| Compound | Case | Theory | Remark | Isotropic ⁶⁷Zn hyperfine coupling [MHz] | Principal ⁶⁷Zn hyperfine value (smallest in size) [MHz] | Principal ⁶⁷Zn hyperfine value (middle in size) [MHz] | Principal ⁶⁷Zn hyperfine value (largest in size) [MHz] |
|---|---|---|---|---|---|---|---|
| low-density a-InGaZnO₄ (ρ = 4.75 g/cm³) | Zn atom (neighbours O at 1.92, 1.97 and 2.03 Å; nearest metal Ga at 2.87 Å; 3.82 Å from the defect) at an O vacancy holding one H (charge 0; as H on metal; the missing O was bonded to 1 Ga and 3 Zn; nearest metals Ga at 1.6 Å, Zn at 1.8 Å, Zn at 2.2 Å, Zn at 3.7 Å and Zn at 3.8 Å) | DFT-r2SCAN | not checked against measurements; a learned potential made the glass; the isotropic part lacks core polarization; this form is never the stable one in HSE06 | 130 | 120 | 124 | 145 |